Within r²SCAN, CsErS2 (R-3m) is found to have a wavenumber of the lowest-lying optical phonon at the Brillouin zone centre (negative if imaginary) of 55.62 cm^-1.
Within PET-MAD-S 1.6+D3(BJ) (machine-learned potential), diphosphorus trisulfide (P2S3) (Pmn21) is found to have a wavenumber of the lowest-lying optical phonon at the Brillouin zone centre (negative if imaginary) of 50.05 cm^-1.
Within Stillinger-Weber (force field), Cd8SeTe7 (P-4m2) is found to have a wavenumber of the lowest-lying optical phonon at the Brillouin zone centre (negative if imaginary) of 53.95 cm^-1.
Within HSE06, Sr2Pd3Ge (R-3m) is found to have a wavenumber of the lowest-lying optical phonon at the Brillouin zone centre (negative if imaginary) of 76.78 cm^-1.
PdCo8 (I4/mmm) was studied in MEAM (force field), where its wavenumber of the lowest-lying optical phonon at the Brillouin zone centre (negative if imaginary) equals 150.2 cm^-1.
PdAu2Cu9 (P-3m1) was studied in PBEsol, where its wavenumber of the lowest-lying optical phonon at the Brillouin zone centre (negative if imaginary) equals 72.82 cm^-1.
MgInZr8Au2 (I4/mmm) was studied in HSE06, where its wavenumber of the lowest-lying optical phonon at the Brillouin zone centre (negative if imaginary) equals 39.19 cm^-1.
Within r²SCAN, Zn5S2Se3 (Imm2) (-1.2% axial strain in the [010] direction) is found to have a wavenumber of the lowest-lying optical phonon at the Brillouin zone centre (negative if imaginary) of 55.11 cm^-1, an average high-frequency dielectric constant of 6.011 and a polarization-averaged long-wavelength refractive index of 2.452.
Within PET-MAD-S 1.6 (machine-learned potential), Ir3Al5 (P2/m) is found to have a wavenumber of the lowest-lying optical phonon at the Brillouin zone centre (negative if imaginary) of 75.37 cm^-1.
La2InGa3Al4 (Amm2) (+1.6% uniaxial strain along [001]) was studied in r²SCAN, where its wavenumber of the lowest-lying optical phonon at the Brillouin zone centre (negative if imaginary) equals 74.89 cm^-1.
CdIn2SiN4 (I-42m) (at 10 GPa) was studied in PET-MAD-S 1.6 (machine-learned potential), where its wavenumber of the lowest-lying optical phonon at the Brillouin zone centre (negative if imaginary) equals 119.5 cm^-1.
Within r²SCAN, In3Ga2Al2As7 (I-4m2) is found to have a wavenumber of the lowest-lying optical phonon at the Brillouin zone centre (negative if imaginary) of 40.85 cm^-1, an average lattice thermal conductivity at 300 K of 15.56 W m-1 K-1, a phonon thermal conductivity κ_ph in the plane normal to c at 300 K of 18.79 W m-1 K-1 and an average κ_L at 300 K (isotopically pure) of 15.64 W m-1 K-1.
Zr2PdAl3 (R-3m) was studied in EAM (force field) (remark: doubtful: it relaxed to a cell whose proportions differ from the given one's by over 8%), where its wavenumber of the lowest-lying optical phonon at the Brillouin zone centre (negative if imaginary) equals 84.92 cm^-1.
Ta4Mo (R-3m) was studied in PBEsol, where its wavenumber of the lowest-lying optical phonon at the Brillouin zone centre (negative if imaginary) equals 126.2 cm^-1.
Within PBEsol, Li2ClI (I-42d) (+3% biaxial strain parallel to (001)) is found to have a wavenumber of the lowest-lying optical phonon at the Brillouin zone centre (negative if imaginary) of 58.48 cm^-1, an average high-frequency dielectric constant of 3.012, a polarization-averaged long-wavelength refractive index of 1.736 and a linear birefringence (e-ray index minus o-ray index) of 0.004.
Cd3Zn2SeTe4 (R3m) was studied in Stillinger-Weber (force field), where its wavenumber of the lowest-lying optical phonon at the Brillouin zone centre (negative if imaginary) equals 29.64 cm^-1.
InAl2P2As (Cm) was studied in r²SCAN, where its wavenumber of the lowest-lying optical phonon at the Brillouin zone centre (negative if imaginary) equals 85.00 cm^-1, its average lattice thermal conductivity at 300 K equals 26.13 W m-1 K-1 and its average κ_L at 300 K (isotopically pure) equals 26.18 W m-1 K-1.
gallium tantalate (GaTaO4) (Cmmm) was studied in LDA, where its wavenumber of the lowest-lying optical phonon at the Brillouin zone centre (negative if imaginary) equals 104.2 cm^-1.
Within r²SCAN, SnCdS2 (P-3m1) is found to have a wavenumber of the lowest-lying optical phonon at the Brillouin zone centre (negative if imaginary) of 29.42 cm^-1.
Within PBEsol, SnIrF6 (R-3) is found to have a wavenumber of the lowest-lying optical phonon at the Brillouin zone centre (negative if imaginary) of 98.97 cm^-1.
PbCd2STe2 (P3m1) was studied in LDA, where its wavenumber of the lowest-lying optical phonon at the Brillouin zone centre (negative if imaginary) equals 30.08 cm^-1.
Within PET-OMAD-S (machine-learned potential), HfW (Fd-3m) is found to have a wavenumber of the lowest-lying optical phonon at the Brillouin zone centre (negative if imaginary) of 108.7 cm^-1.
Rb2PtSe2 (Immm) (+2.4% biaxial strain parallel to (100)) was studied in HSE06, where its wavenumber of the lowest-lying optical phonon at the Brillouin zone centre (negative if imaginary) equals 44.48 cm^-1.
Within MACE-MPA-0+D3(BJ) (machine-learned potential), Ca2InO3Cl (P4/nmm) is found to have a wavenumber of the lowest-lying optical phonon at the Brillouin zone centre (negative if imaginary) of -153.2 cm^-1.
Within r²SCAN, MoPt2-type VPt2 (Immm) (-2.25% biaxial strain parallel to (010)) is found to have a wavenumber of the lowest-lying optical phonon at the Brillouin zone centre (negative if imaginary) of 107.5 cm^-1.
K2YO6Br (Fm-3m) was studied in r²SCAN, where its wavenumber of the lowest-lying optical phonon at the Brillouin zone centre (negative if imaginary) equals 136.4 cm^-1, its average high-frequency dielectric constant equals 3.823, its polarization-averaged long-wavelength refractive index equals 1.955 and its linear birefringence (e-ray index minus o-ray index) equals 0.000.
GeSi3 (P-3m1) was studied in LDA, where its wavenumber of the lowest-lying optical phonon at the Brillouin zone centre (negative if imaginary) equals 66.33 cm^-1.
NiAuCu2Sn8 (I4/mmm) was studied in SevenNet-l3i5 (machine-learned potential), where its wavenumber of the lowest-lying optical phonon at the Brillouin zone centre (negative if imaginary) equals 27.60 cm^-1.
Within PET-MAD-S 1.6 (machine-learned potential), scandium monogermanide (ScGe) (Cmcm) (+1.6% biaxial strain parallel to (001)) is found to have a wavenumber of the lowest-lying optical phonon at the Brillouin zone centre (negative if imaginary) of 108.7 cm^-1.
Within PBEsol, Ca4Mg (I4/m) is found to have a wavenumber of the lowest-lying optical phonon at the Brillouin zone centre (negative if imaginary) of 86.38 cm^-1.
MgPtCuIn (F-43m) was studied in PBEsol+SOC, where its wavenumber of the lowest-lying optical phonon at the Brillouin zone centre (negative if imaginary) equals 87.37 cm^-1.
Within PET-OMat-S (machine-learned potential), ScW (P4/nmm) (lattice parameters set to TiW values) is found to have a wavenumber of the lowest-lying optical phonon at the Brillouin zone centre (negative if imaginary) of 139.8 cm^-1.